Relaxed structures from a DFT study of interstitial Ta at the perfect screw dislocation in Si (Fd-3m)

They can include metastable forms and reference structures, such as a clean host or a free molecule. Learned potentials proposed many of the starting structures, and made any amorphous part.

The defect in the dipole's cell (Si576Ta, charge +1), relaxed in r2SCAN:
577
Lattice="20.3435 -18.8596 1.9249 19.8426 18.8596 -1.9245 0 0 15.3992" pbc="T T T"
Si 28.893 9.827 -0.963
Si 13.288 8.954 -0.678
Si 26.656 9.096 -0.744
Si 24.419 5.987 -0.572
Si 13.281 6.599 -0.619
Si 24.412 13.016 -0.578
Si 17.762 5.878 -0.464
Si 19.978 6.691 -0.461
Si 19.972 9.047 -0.496
Si 15.506 9.768 -0.546
Si 22.192 9.856 -0.545
Si 15.506 12.125 -0.51
Si 22.187 12.212 -0.487
Si 17.722 12.935 -0.44
Si 17.788 3.525 -0.33
Si 17.699 15.289 -0.306
Si 19.908 16.108 -0.289
Si 13.571 -0.456 0.045
Si 15.734 0.363 -0.035
Si 39.044 0.386 0.016
Si 19.84 18.458 -0.042
Si 5.591 0.439 0.083
Si 28.702 0.515 0.162
Si 24.67 -3.45 0.382
Si 13.51 -2.812 0.357
Si 5.482 2.782 0.361
Si 34.525 3.479 0.385
Si 26.821 -2.463 0.478
Si 32.305 2.657 0.495
Si 11.324 -3.699 0.642
Si 7.716 3.499 0.612
Si 11.312 -6.016 0.716
Si 7.71 5.872 0.712
Si 29.158 -6.724 0.84
Si 30.019 6.689 0.834
Si 29.152 -9.084 0.927
Si 30.027 9.045 0.914
Si 9.059 -6.676 1.04
Si 9.936 8.986 0.991
Si 27.763 6.042 1.148
Si 9.93 6.626 1.06
Si 31.363 -5.957 1.197
Si 27.735 3.725 1.198
Si 12.167 9.743 1.208
Si 25.544 9.861 1.232
Si 31.335 -3.593 1.26
Si 25.545 12.224 1.298
Si 6.763 -2.663 1.377
Si 12.204 2.669 1.351
Si 25.519 2.928 1.449
Si 14.411 5.838 1.35
Si 16.631 6.645 1.437
Si 23.314 6.73 1.385
Si 16.627 9.001 1.394
Si 23.314 9.083 1.364
Si 18.846 9.81 1.43
Si 14.386 12.907 1.405
Si 4.543 -3.482 1.5
Si 14.424 3.481 1.49
Si 21.099 5.917 1.47
Si 18.838 12.165 1.478
Si 21.054 12.974 1.463
Si 33.557 -2.808 1.552
Si 10.284 -0.551 1.601
Si 18.911 2.742 1.627
Si 21.119 3.561 1.595
Si 21.025 15.326 1.607
Si 25.43 0.613 1.675
Si 33.429 -0.463 1.824
Si 16.78 -0.429 1.948
Si 23.324 -0.341 1.879
Si 12.405 0.347 1.88
Si 2.189 0.416 1.909
Si 18.983 0.392 1.891
Si 35.667 0.356 1.921
Si 6.672 -0.34 2.029
Si 19.147 -16.123 2.182
Si 21.359 -15.31 2.204
Si 21.317 -3.514 2.214
Si 16.84 -2.781 2.183
Si 21.339 -12.957 2.335
Si 19.106 -6.688 2.34
Si 14.627 -3.586 2.287
Si 23.538 -2.683 2.255
Si 35.643 2.702 2.265
Si 4.356 3.567 2.288
Si 16.885 -12.212 2.371
Si 23.558 -12.164 2.413
Si 16.883 -9.853 2.422
Si 23.552 -9.811 2.447
Si 19.107 -9.046 2.383
Si 14.639 -5.94 2.418
Si 21.328 -5.872 2.355
Si 14.66 -13.016 2.459
Si 25.746 -6.683 2.537
Si 10.156 -2.773 2.51
Ta 28.436 -1.671 2.454
Si 31.187 3.511 2.543
Si 12.42 -9.081 2.618
Si 25.773 -9.033 2.594
Si 12.423 -6.734 2.627
Si 8.811 2.861 2.66
Si 31.158 5.874 2.688
Si 28.05 -6.238 2.816
Si 28.829 0.742 2.817
Si 28.161 -3.979 2.938
Si 8.708 0.556 2.933
Si 28.895 9.837 2.895
Si 7.936 -5.862 3.033
Si 32.52 -6.765 3.13
Si 28.914 3.015 3.073
Si 11.063 5.832 3.056
Si 26.656 6.732 3.142
Si 26.662 9.088 3.136
Si 7.947 -3.494 3.154
Si 11.062 3.469 3.186
Si 13.285 6.622 3.237
Si 13.284 8.983 3.181
Si 30.445 -2.871 3.337
Si 24.429 5.962 3.311
Si 15.506 9.777 3.305
Si 22.188 9.849 3.306
Si 15.502 12.133 3.343
Si 24.407 13.005 3.262
Si 24.438 3.612 3.42
Si 17.754 5.872 3.384
Si 19.972 6.685 3.387
Si 19.968 9.04 3.352
Si 22.184 12.205 3.362
Si 17.717 12.943 3.412
Si 34.709 -3.597 3.461
Si 3.392 -2.716 3.482
Si 26.624 -0.258 3.508
Si 15.562 2.696 3.471
Si 22.235 2.785 3.541
Si 17.776 3.516 3.516
Si 17.69 15.299 3.547
Si 36.92 -2.783 3.557
Si 19.901 16.113 3.564
Si 3.235 -0.377 3.822
Si 20.1 -0.395 3.843
Si 36.858 -0.43 3.788
Si 15.604 0.355 3.823
Si 22.286 0.435 3.804
Si 39.069 0.387 3.836
Si 19.822 18.462 3.83
Si 13.38 -0.462 3.927
Si 32.421 0.335 3.868
Si 5.401 0.433 3.901
Si 22.487 -16.095 4.102
Si 18.021 -15.344 4.139
Si 17.964 -3.565 4.122
Si 20.177 -2.746 4.1
Si 24.745 -3.448 4.234
Si 13.495 -2.805 4.205
Si 5.468 2.789 4.214
Si 18.003 -12.986 4.276
Si 24.682 -12.941 4.342
Si 20.226 -12.176 4.269
Si 20.227 -9.816 4.311
Si 15.764 -6.721 4.33
Si 22.459 -6.642 4.305
Si 17.983 -5.918 4.256
Si 30.296 -0.575 4.257
Si 34.507 3.483 4.25
Si 13.548 -12.229 4.43
Si 15.765 -9.076 4.363
Si 22.453 -9.009 4.357
Si 24.691 -5.826 4.419
Si 32.28 2.673 4.395
Si 26.909 -12.173 4.52
Si 13.545 -9.877 4.498
Si 26.914 -9.822 4.544
Si 11.262 -3.524 4.456
Si 27.029 -2.677 4.503
Si 7.655 3.672 4.503
Si 11.27 -5.897 4.552
Si 7.671 5.988 4.585
Si 30.018 6.659 4.684
Si 29.17 -9.154 4.83
Si 29.202 -6.822 4.827
Si 30.02 9.023 4.759
Si 9.053 -6.661 4.899
Si 9.932 6.618 4.926
Si 9.954 8.963 4.881
Si 27.795 5.905 5.023
Si 31.43 -6.053 5.059
Si 27.792 3.53 5.139
Si 12.172 9.749 5.092
Si 25.529 9.883 5.08
Si 31.512 -3.726 5.235
Si 6.771 -2.695 5.198
Si 12.212 2.641 5.23
Si 14.409 5.825 5.199
Si 23.307 6.728 5.241
Si 16.627 8.999 5.243
Si 23.309 9.083 5.217
Si 25.53 12.235 5.151
Si 4.549 -3.499 5.338
Si 25.574 2.753 5.311
Si 14.431 3.464 5.344
Si 21.092 5.917 5.32
Si 16.629 6.641 5.288
Si 18.847 9.811 5.279
Si 18.842 12.168 5.326
Si 14.396 12.906 5.273
Si 21.06 12.981 5.31
Si 33.665 -2.809 5.428
Si 21.11 3.563 5.444
Si 8.686 0.525 5.454
Si 18.902 2.741 5.472
Si 21.035 15.336 5.452
Si 25.683 0.38 5.587
Si 6.566 -0.374 5.735
Si 16.778 -0.435 5.748
Si 23.445 -0.381 5.732
Si 33.636 -0.447 5.699
Si 18.965 0.389 5.714
Si 2.188 0.416 5.806
Si 35.808 0.366 5.768
Si 12.298 0.317 5.873
Si 19.157 -16.123 6.025
Si 21.371 -15.314 6.048
Si 21.315 -3.531 6.049
Si 16.832 -2.784 6.02
Si 14.621 -3.594 6.13
Si 23.543 -2.722 6.095
Si 35.669 2.706 6.107
Si 4.353 3.57 6.143
Si 21.35 -12.958 6.182
Si 16.879 -12.212 6.225
Si 19.102 -9.049 6.235
Si 19.099 -6.693 6.191
Si 21.321 -5.886 6.204
Si 14.655 -13.016 6.322
Si 23.57 -12.159 6.263
Si 16.879 -9.854 6.274
Si 23.566 -9.803 6.297
Si 14.637 -5.948 6.258
Si 12.41 -9.085 6.441
Si 25.795 -9.029 6.439
Si 12.412 -6.728 6.429
Si 25.797 -6.667 6.381
Si 8.82 2.743 6.369
Si 31.116 3.485 6.434
Si 28.072 -3.586 6.494
Si 10.165 -2.885 6.502
Si 31.133 5.855 6.55
Si 28.034 -5.937 6.624
Si 30.356 -0.577 6.744
Si 28.89 9.82 6.739
Si 10.265 -0.581 6.78
Si 7.919 -5.858 6.891
Si 11.048 5.818 6.913
Si 26.646 6.737 6.948
Si 32.525 -6.756 7.044
Si 7.916 -3.495 7.032
Si 30.283 -2.891 7.017
Si 11.031 3.456 7.018
Si 13.294 8.949 7.032
Si 26.654 9.085 6.958
Si 28.91 2.758 7.07
Si 24.438 5.92 7.135
Si 13.282 6.594 7.085
Si 24.41 13.017 7.122
Si 24.452 3.554 7.243
Si 17.76 5.879 7.235
Si 19.975 6.691 7.239
Si 19.971 9.048 7.204
Si 15.508 9.767 7.159
Si 22.188 9.862 7.154
Si 15.511 12.124 7.2
Si 22.185 12.217 7.213
Si 34.744 -3.6 7.349
Si 3.411 -2.716 7.324
Si 15.577 2.702 7.328
Si 17.725 12.937 7.264
Si 36.94 -2.78 7.432
Si 22.233 2.768 7.376
Si 17.785 3.525 7.368
Si 17.711 15.291 7.405
Si 19.916 16.112 7.415
Si 32.397 0.325 7.594
Si 22.278 0.415 7.609
Si 13.567 -0.458 7.742
Si 3.364 -0.373 7.681
Si 20.075 -0.403 7.666
Si 26.674 -0.417 7.651
Si 36.861 -0.43 7.683
Si 15.73 0.361 7.66
Si 39.052 0.392 7.708
Si 19.841 18.463 7.657
Si 5.59 0.44 7.782
Si 20.17 -2.752 7.936
Si 22.483 -16.091 7.963
Si 18.036 -15.335 7.983
Si 17.955 -3.564 7.963
Si 28.757 0.542 8.002
Si 18.011 -12.982 8.123
Si 20.23 -12.178 8.114
Si 17.972 -5.92 8.104
Si 24.654 -3.511 8.097
Si 13.507 -2.815 8.054
Si 5.482 2.784 8.061
Si 34.522 3.476 8.089
Si 24.686 -12.934 8.201
Si 20.224 -9.823 8.158
Si 15.754 -9.08 8.214
Si 22.446 -9.021 8.204
Si 15.751 -6.723 8.18
Si 22.441 -6.665 8.154
Si 32.302 2.655 8.212
Si 13.523 -12.227 8.285
Si 13.525 -9.862 8.346
Si 24.665 -5.868 8.257
Si 11.321 -3.702 8.341
Si 26.88 -2.726 8.264
Si 7.715 3.501 8.313
Si 26.903 -12.14 8.416
Si 26.911 -9.791 8.416
Si 11.31 -6.02 8.415
Si 7.71 5.875 8.415
Si 30.013 6.677 8.539
Si 29.164 -6.717 8.605
Si 30.023 9.036 8.615
Si 29.154 -9.074 8.658
Si 9.056 -6.681 8.74
Si 9.93 8.998 8.708
Si 9.926 6.634 8.771
Si 31.374 -5.928 8.918
Si 27.741 3.694 8.928
Si 27.76 6.013 8.856
Si 12.166 9.743 8.912
Si 25.544 9.859 8.93
Si 31.379 -3.556 9.034
Si 25.545 12.223 8.996
Si 6.762 -2.663 9.077
Si 12.206 2.663 9.054
Si 14.413 5.834 9.052
Si 16.631 6.644 9.138
Si 23.315 6.721 9.065
Si 16.629 9 9.097
Si 23.315 9.078 9.052
Si 18.846 9.811 9.131
Si 14.384 12.907 9.112
Si 4.541 -3.481 9.2
Si 25.559 2.79 9.181
Si 14.424 3.477 9.191
Si 21.099 5.911 9.165
Si 18.838 12.166 9.181
Si 21.053 12.979 9.163
Si 33.599 -2.806 9.262
Si 10.283 -0.552 9.3
Si 18.909 2.738 9.321
Si 21.118 3.554 9.288
Si 21.026 15.331 9.311
Si 33.485 -0.459 9.529
Si 25.49 0.423 9.468
Si 16.773 -0.433 9.642
Si 23.324 -0.382 9.589
Si 12.405 0.342 9.581
Si 2.189 0.42 9.607
Si 18.974 0.388 9.581
Si 35.703 0.363 9.619
Si 6.67 -0.34 9.729
Si 19.153 -16.117 9.88
Si 21.365 -15.303 9.902
Si 21.28 -3.539 9.902
Si 16.838 -2.785 9.876
Si 23.488 -2.721 9.946
Si 21.345 -12.949 10.034
Si 19.092 -6.699 10.038
Si 14.626 -3.59 9.983
Si 35.654 2.708 9.964
Si 4.357 3.575 9.988
Si 16.881 -12.217 10.071
Si 23.564 -12.149 10.113
Si 16.877 -9.859 10.122
Si 23.566 -9.791 10.147
Si 19.099 -9.055 10.082
Si 14.637 -5.943 10.117
Si 21.31 -5.893 10.052
Si 14.657 -13.021 10.161
Si 25.793 -6.633 10.231
Si 10.156 -2.774 10.209
Si 31.148 3.491 10.25
Si 12.416 -9.087 10.318
Si 25.786 -8.988 10.292
Si 12.421 -6.739 10.327
Si 28.043 -3.506 10.307
Si 28.029 -5.874 10.443
Si 8.811 2.861 10.359
Si 31.151 5.856 10.388
Si 28.777 0.571 10.506
Si 8.707 0.556 10.632
Si 28.894 9.837 10.593
Si 7.936 -5.863 10.732
Si 32.518 -6.766 10.837
Si 28.899 2.879 10.769
Si 11.064 5.828 10.754
Si 26.656 6.73 10.837
Si 26.663 9.086 10.833
Si 7.947 -3.495 10.852
Si 11.062 3.465 10.887
Si 13.286 6.619 10.937
Si 13.285 8.979 10.878
Si 30.248 -2.786 10.953
Si 24.426 5.965 10.985
Si 19.97 9.039 11.049
Si 15.506 9.775 11.007
Si 22.188 9.852 10.994
Si 15.499 12.132 11.045
Si 24.408 13.007 10.96
Si 24.428 3.62 11.078
Si 17.756 5.87 11.082
Si 19.973 6.683 11.082
Si 22.185 12.206 11.056
Si 17.715 12.943 11.115
Si 34.719 -3.596 11.176
Si 3.393 -2.713 11.185
Si 15.563 2.694 11.17
Si 22.231 2.78 11.233
Si 17.776 3.514 11.212
Si 36.927 -2.783 11.266
Si 17.687 15.298 11.255
Si 19.898 16.112 11.271
Si 26.736 -0.331 11.361
Si 3.233 -0.375 11.523
Si 20.081 -0.399 11.532
Si 36.871 -0.429 11.494
Si 15.603 0.352 11.521
Si 22.261 0.427 11.489
Si 39.077 0.389 11.54
Si 19.821 18.461 11.537
Si 13.38 -0.465 11.627
Si 5.4 0.435 11.6
Si 32.493 0.358 11.562
Si 22.49 -16.091 11.802
Si 18.028 -15.34 11.839
Si 17.953 -3.568 11.819
Si 20.161 -2.749 11.794
Si 30.372 -0.55 11.812
Si 24.634 -3.479 11.937
Si 13.498 -2.807 11.905
Si 5.468 2.792 11.912
Si 34.518 3.493 11.948
Si 18.006 -12.984 11.976
Si 24.685 -12.931 12.041
Si 20.227 -12.177 11.969
Si 20.222 -9.819 12.01
Si 15.761 -6.724 12.031
Si 22.441 -6.655 12.004
Si 17.98 -5.922 11.957
Si 13.539 -12.236 12.131
Si 15.761 -9.08 12.063
Si 22.445 -9.014 12.056
Si 24.661 -5.843 12.104
Si 26.847 -2.652 12.06
Si 32.296 2.685 12.079
Si 26.909 -12.155 12.216
Si 13.541 -9.883 12.197
Si 26.911 -9.8 12.234
Si 11.264 -3.525 12.155
Si 7.654 3.676 12.199
Si 11.27 -5.898 12.251
Si 7.668 5.993 12.276
Si 29.14 -6.677 12.445
Si 30.019 6.667 12.377
Si 29.137 -9.044 12.495
Si 9.938 8.995 12.53
Si 30.023 9.028 12.458
Si 9.053 -6.661 12.598
Si 9.925 6.641 12.603
Si 31.399 -6.03 12.739
Si 27.802 5.909 12.717
Si 31.414 -3.711 12.82
Si 27.798 3.535 12.801
Si 12.163 9.752 12.778
Si 25.529 9.887 12.776
Si 25.532 12.237 12.849
Si 6.773 -2.694 12.898
Si 12.215 2.638 12.928
Si 14.412 5.824 12.898
Si 23.3 6.744 12.916
Si 16.629 8.997 12.942
Si 23.306 9.093 12.904
Si 4.551 -3.498 13.038
Si 25.542 2.872 12.997
Si 14.433 3.462 13.044
Si 21.091 5.92 13.015
Si 16.632 6.638 12.987
Si 18.849 9.808 12.977
Si 18.843 12.165 13.024
Si 14.379 12.907 12.967
Si 21.062 12.977 13.009
Si 33.592 -2.812 13.099
Si 21.106 3.565 13.136
Si 8.688 0.526 13.152
Si 25.591 0.552 13.214
Si 18.9 2.742 13.169
Si 21.037 15.332 13.152
Si 33.65 -0.451 13.401
Si 6.567 -0.373 13.433
Si 16.775 -0.434 13.448
Si 23.419 -0.356 13.413
Si 18.959 0.391 13.411
Si 2.187 0.415 13.51
Si 35.817 0.364 13.475
Si 12.301 0.316 13.574
Si 19.161 -16.121 13.726
Si 21.373 -15.311 13.749
Si 16.834 -2.783 13.724
Si 14.623 -3.593 13.833
Si 21.29 -3.52 13.754
Si 23.501 -2.7 13.803
Si 35.673 2.707 13.804
Si 4.352 3.568 13.843
Si 21.352 -12.955 13.882
Si 16.884 -12.207 13.924
Si 19.104 -9.045 13.935
Si 19.102 -6.689 13.894
Si 21.322 -5.877 13.906
Si 14.661 -13.009 14.02
Si 23.571 -12.154 13.963
Si 16.881 -9.85 13.975
Si 23.566 -9.796 13.996
Si 14.639 -5.946 13.959
Si 12.412 -9.082 14.14
Si 25.792 -9.016 14.133
Si 12.414 -6.726 14.129
Si 25.785 -6.651 14.07
Si 27.967 -3.446 14.127
Si 8.82 2.747 14.065
Si 31.124 3.493 14.116
Si 10.168 -2.883 14.202
Si 31.135 5.865 14.243
Si 27.991 -5.832 14.29
Si 30.351 -0.583 14.327
Si 10.266 -0.58 14.48
Si 7.92 -5.856 14.59
Si 30.224 -2.884 14.637
Si 11.046 5.828 14.593
Si 26.646 6.752 14.636
Si 32.508 -6.755 14.712
Si 7.919 -3.493 14.731
Si 28.914 2.781 14.749
Si 11.031 3.463 14.707
Si 24.414 3.65 14.919
Si 34.695 -3.598 15.024
Si 3.412 -2.717 15.024
Si 15.58 2.703 15.029
Si 36.906 -2.783 15.127
Si 22.225 2.789 15.074
Si 26.535 -0.233 15.21
Si 32.37 0.326 15.267
Si 22.265 0.433 15.298
Si 3.365 -0.375 15.381
Si 20.068 -0.393 15.366
Si 36.851 -0.433 15.393
Si 20.172 -2.742 15.65
Si 22.482 -16.092 15.664
Si 18.039 -15.333 15.684
Si 17.958 -3.558 15.673
Si 18.014 -12.978 15.822
Si 20.233 -12.172 15.814
Si 17.976 -5.914 15.808
Si 24.684 -12.937 15.898
Si 20.23 -9.814 15.858
Si 15.758 -9.076 15.914
Si 22.452 -9.007 15.904
Si 15.755 -6.719 15.883
Si 22.458 -6.643 15.857
Si 24.684 -5.826 15.95
Si 13.527 -12.222 15.982
Si 13.528 -9.857 16.045
Si 26.902 -12.145 16.112
Si 26.906 -9.795 16.105
